With HSE06, we obtain for a calcium–titanium defect pair (Ca$_{\mathrm{Hf}}$–Ti$_{\mathrm{Hf}}$) in baddeleyite-type HfO$_{2}$ (remark: the host may rearrange around Ca_Hf–Ti_Hf(+1)) a defect magnetic moment μ in the q = +1 state of 1 μB.